## TiGeO4 in I-4, #82
MACE-MPA-0 (machine-learned potential) results
shear modulus (Hill average): 11.34 GPa
Young's modulus (Hill average): 27.88 GPa
elastic constant C11: 40.13 GPa
elastic constant C12: -9.08 GPa
elastic constant C13: 14.29 GPa
elastic constant C33: 50.36 GPa

## AuCoS2 in R-3m, #166
MACE-MPA-0 (machine-learned potential) results
shear modulus (Hill average): 30.18 GPa
Young's modulus (Hill average): 81.59 GPa
elastic constant C11: 108.8 GPa
elastic constant C12: 49.89 GPa
elastic constant C13: 83.54 GPa
elastic constant C33: 284.8 GPa

## Mg2GeS4 in Fd-3m
SevenNet-0 (machine-learned potential) results
shear modulus (Hill average): 28.40 GPa
Young's modulus (Hill average): 74.93 GPa
elastic constant C11: 97.75 GPa
elastic constant C12: 54.59 GPa
elastic constant C44: 34.14 GPa
Poisson's ratio (Hill average): 0.319

## La2NiAl4Ge2 in I4/mmm, #139
PET-OMat-S (machine-learned potential) results
shear modulus (Hill average): 50.93 GPa
Young's modulus (Hill average): 123.5 GPa
elastic constant C11: 134.0 GPa
elastic constant C12: 44.37 GPa
elastic constant C13: 32.69 GPa
elastic constant C33: 157.9 GPa

## ordered HgS0.8Te0.2 in I-4, #82
MACE-MPA-0 (machine-learned potential) results
shear modulus (Hill average): 13.66 GPa
Young's modulus (Hill average): 36.91 GPa
elastic constant C11: 56.20 GPa
elastic constant C12: 31.18 GPa
elastic constant C13: 36.41 GPa
elastic constant C33: 51.96 GPa

## NbCr6Mo in P4/mmm, #123
SevenNet-l3i5 (machine-learned potential) results
shear modulus (Hill average): 46.16 GPa
Young's modulus (Hill average): 130.5 GPa
elastic constant C11: 312.5 GPa
elastic constant C12: 220.5 GPa
elastic constant C13: 218.0 GPa
elastic constant C33: 322.9 GPa

## ZrRuFeGe in F-43m, #216
GGA-PBEsol results
shear modulus (Hill average): 95.59 GPa
Young's modulus (Hill average): 249.9 GPa
elastic constant C11: 359.4 GPa
elastic constant C12: 144.3 GPa
elastic constant C44: 88.37 GPa
Poisson's ratio (Hill average): 0.307

## LaRhTl4Si2 in P4/mmm
GGA-PBEsol results
shear modulus (Hill average): 16.46 GPa
Young's modulus (Hill average): 45.80 GPa
elastic constant C11: 87.85 GPa
elastic constant C12: 68.23 GPa
elastic constant C13: 59.22 GPa
elastic constant C33: 82.54 GPa

## PbSi3 in P-4m2, #115
MACE-MPA-0 (machine-learned potential) results
shear modulus (Hill average): 22.48 GPa
Young's modulus (Hill average): 59.55 GPa
elastic constant C11: 86.58 GPa
elastic constant C12: 31.28 GPa
elastic constant C13: 46.89 GPa
elastic constant C33: 89.43 GPa

## MgIr2Sn2 in P-3m1, #164
SevenNet-l3i5 (machine-learned potential) results
shear modulus (Hill average): 34.29 GPa
Young's modulus (Hill average): 93.98 GPa
elastic constant C11: 162.1 GPa
elastic constant C12: 95.27 GPa
elastic constant C13: 92.57 GPa
elastic constant C33: 206.9 GPa

## C20H12N4S4 in C2/c
r²SCAN+D3(BJ) results
shear modulus (Hill average): 6.44 GPa
Young's modulus (Hill average): 16.56 GPa
Poisson's ratio (Hill average): 0.286

## CsH3Cd2S2O10 in C2/m, #12
SevenNet-0 (machine-learned potential) results
remark: doubtful: it relaxed to a cell whose proportions differ from the given one's by over 8%
shear modulus (Hill average): 9.77 GPa
Young's modulus (Hill average): 24.24 GPa
Poisson's ratio (Hill average): 0.241
longitudinal speed of sound in a polycrystal: 2.798 km/s
transverse speed of sound in a polycrystal: 1.635 km/s
elastic Debye temperature: 220.0 K

## ordered Ba2SiN2BrI0.5Cl0.5 in P1, #1
MACE-MPA-0 (machine-learned potential) results
shear modulus (Hill average): 11.04 GPa
Young's modulus (Hill average): 29.76 GPa
Poisson's ratio (Hill average): 0.348
longitudinal speed of sound in a polycrystal: 3.414 km/s
transverse speed of sound in a polycrystal: 1.650 km/s
elastic Debye temperature: 180.2 K

## Cu9Hg2Ge in P4/mmm, #123
MACE-MPA-0 (machine-learned potential) results
shear modulus (Hill average): 36.63 GPa
Young's modulus (Hill average): 99.27 GPa
elastic constant C11: 145.6 GPa
elastic constant C12: 99.88 GPa
elastic constant C13: 99.18 GPa
elastic constant C33: 140.1 GPa

## Cd2SnSe3S in Cm, #8
PET-MAD-S 1.6 (machine-learned potential) results
shear modulus (Hill average): 12.85 GPa
Young's modulus (Hill average): 33.34 GPa
Poisson's ratio (Hill average): 0.297
longitudinal speed of sound in a polycrystal: 2.989 km/s
transverse speed of sound in a polycrystal: 1.605 km/s
elastic Debye temperature: 173.4 K

## Zr2Ti2Ag in Cmmm, #65
PET-OMat-S (machine-learned potential) results
shear modulus (Hill average): 35.88 GPa
Young's modulus (Hill average): 95.07 GPa
Poisson's ratio (Hill average): 0.325
longitudinal speed of sound in a polycrystal: 4.614 km/s
transverse speed of sound in a polycrystal: 2.350 km/s
elastic Debye temperature: 290.1 K

## CoPdZnO4 in Imma, #74
PET-OMat-S (machine-learned potential) results
shear modulus (Hill average): 53.76 GPa
Young's modulus (Hill average): 145.0 GPa
Poisson's ratio (Hill average): 0.348
longitudinal speed of sound in a polycrystal: 5.981 km/s
transverse speed of sound in a polycrystal: 2.885 km/s
elastic Debye temperature: 436.4 K

## Co5Pt4Ni in Pmmm, #47
MACE-MPA-0 (machine-learned potential) results
shear modulus (Hill average): 110.0 GPa
Young's modulus (Hill average): 285.1 GPa
Poisson's ratio (Hill average): 0.296
longitudinal speed of sound in a polycrystal: 5.137 km/s
transverse speed of sound in a polycrystal: 2.763 km/s
elastic Debye temperature: 389.9 K

## Nb6Mo5Ni in Immm, #71
SevenNet-0 (machine-learned potential) results
shear modulus (Hill average): 34.36 GPa
Young's modulus (Hill average): 97.97 GPa
Poisson's ratio (Hill average): 0.426
longitudinal speed of sound in a polycrystal: 5.401 km/s
transverse speed of sound in a polycrystal: 1.943 km/s
elastic Debye temperature: 257.3 K

## Ru6Al4CuNi in P3m1
PET-OMat-S (machine-learned potential) results
shear modulus (Hill average): 78.99 GPa
Young's modulus (Hill average): 207.5 GPa
elastic constant C11: 320.9 GPa
elastic constant C12: 120.3 GPa
elastic constant C13: 116.8 GPa
elastic constant C33: 320.3 GPa

## ordered Hf1.5Zr2.5Zn in Amm2, #38
PET-OMat-S (machine-learned potential) results
shear modulus (Hill average): 43.53 GPa
Young's modulus (Hill average): 113.0 GPa
Poisson's ratio (Hill average): 0.298
longitudinal speed of sound in a polycrystal: 4.158 km/s
transverse speed of sound in a polycrystal: 2.229 km/s
elastic Debye temperature: 267.5 K

## Ca4Pd2Au in R-3m, #166
PET-OMAD-S (machine-learned potential) results
shear modulus (Hill average): 19.29 GPa
Young's modulus (Hill average): 50.81 GPa
elastic constant C11: 68.49 GPa
elastic constant C12: 37.41 GPa
elastic constant C13: 33.38 GPa
elastic constant C33: 70.59 GPa

## ordered Cd0.5Zn0.5S0.75Se0.25 in P3m1, #156
PET-MAD-S 1.6 (machine-learned potential) results
shear modulus (Hill average): 22.02 GPa
Young's modulus (Hill average): 59.08 GPa
elastic constant C11: 89.36 GPa
elastic constant C12: 48.02 GPa
elastic constant C13: 42.13 GPa
elastic constant C33: 118.0 GPa

## SrPb5Te6 in C2/m, #12
PET-MAD-S 1.6 (machine-learned potential) results
shear modulus (Hill average): 20.37 GPa
Young's modulus (Hill average): 52.03 GPa
Poisson's ratio (Hill average): 0.277
longitudinal speed of sound in a polycrystal: 2.995 km/s
transverse speed of sound in a polycrystal: 1.663 km/s
elastic Debye temperature: 167.8 K

## Ir7Ga in Fm-3m, #225
GFN1-xTB (tight binding) results
shear modulus (Hill average): 124.3 GPa
Young's modulus (Hill average): 307.0 GPa
elastic constant C11: 311.9 GPa
elastic constant C12: 133.4 GPa
elastic constant C44: 155.3 GPa
Poisson's ratio (Hill average): 0.235

## MnFe2Al in P4/mmm, #123
r²SCAN results
remark: doubtful
shear modulus (Hill average): 45.63 GPa
Young's modulus (Hill average): 124.4 GPa
elastic constant C11: 169.4 GPa
elastic constant C12: 167.5 GPa
elastic constant C13: 108.5 GPa
elastic constant C33: 259.4 GPa

## Cr3FeCo4 in P2/m
PET-OMat-S (machine-learned potential) results
shear modulus (Hill average): 120.8 GPa
Young's modulus (Hill average): 301.7 GPa
highest zone-centre vibration of the computed cell: 315.5 cm⁻¹
energy relative to the Fmm2 order: 5.365 meV/atom
Poisson's ratio (Hill average): 0.249
longitudinal speed of sound in a polycrystal: 6.435 km/s

## Cd3Zn3S2Te4 in P3m1, #156
PET-OMat-S (machine-learned potential) results
shear modulus (Hill average): 16.87 GPa
Young's modulus (Hill average): 44.69 GPa
elastic constant C11: 62.23 GPa
elastic constant C12: 33.15 GPa
elastic constant C13: 27.22 GPa
elastic constant C33: 83.60 GPa

## FePdNi in Imm2, #44
EAM (force field) results
shear modulus (Hill average): 44.85 GPa
Young's modulus (Hill average): 122.8 GPa
energy relative to the Amm2 structure: 0.93 meV/atom
Poisson's ratio (Hill average): 0.369
longitudinal speed of sound in a polycrystal: 4.721 km/s
transverse speed of sound in a polycrystal: 2.152 km/s

## AgGaS2 in R-3m
GGA-PBEsol results
shear modulus (Hill average): 17.10 GPa
Young's modulus (Hill average): 47.60 GPa
elastic constant C11: 101.2 GPa
elastic constant C12: 37.04 GPa
elastic constant C13: 42.86 GPa
measured: AgGaS2 (I-42d): shear modulus 19 GPa, Young's modulus 52 GPa

## ordered Cd0.75Zn0.25S0.25Te0.25Se0.5 in Amm2, #38
vdW-DF2 results
shear modulus (Hill average): 13.20 GPa
Young's modulus (Hill average): 35.37 GPa
Poisson's ratio (Hill average): 0.340
longitudinal speed of sound in a polycrystal: 3.374 km/s
transverse speed of sound in a polycrystal: 1.660 km/s
elastic Debye temperature: 176.2 K

## NbPd in P4/mmm
MACE-MPA-0 (machine-learned potential) results
shear modulus (Hill average): 67.04 GPa
Young's modulus (Hill average): 179.9 GPa
elastic constant C11: 297.3 GPa
elastic constant C12: 132.3 GPa
elastic constant C13: 136.9 GPa
elastic constant C33: 301.6 GPa